Simulation summary

As measured, bulk InGaO3 (β-Ga2O3 type, C2/m) has a band gap of 3.3 eV (approximate).
Task: estimate the PBEsol result for a (0001) slab of indium gallium oxide InGaO3 in #148 (9.4 Å slab).
Answer: calculated band gap 1.86 eV